- orthorhombic Li2AgAuSnS4 [I222]: HSE06 calculated minimum direct band gap 2.013 eV
- AlSb [P63/mmc]: r2SCAN+D3(BJ) mean carrier speed at the Fermi energy 8.545 10⁵ m/s
- orthorhombic InGaAl3Sb5 [Imm2]: r2SCAN+SOC formation energy from the elements -0.25 eV per atom
- V5Mo [Cmmm]: PET-OMat-S (machine-learned potential) formation energy from the elements -0.04 eV per atom